Calculated properties

crystal, case, method, remark, ¹¹⁵In NQCC (C_Q) [MHz]
amorphous InGaZnO4 (cooled at 270 K/ps), "In atom (bonded to 6 O; 3.75 Å from the defect) at an O vacancy (charge 0; the missing O was bonded to 2 In and 1 Ga; nearest metals In at 1.7 Å, In at 2.1 Å, Ga at 2.4 Å, Ga at 3.1 Å and Ga at 3.4 Å)", LAK on r²SCAN geometries, "such values missed their lab check, which had only other elements; a learned potential made the glass; the structure isn't a minimum in HSE06", 110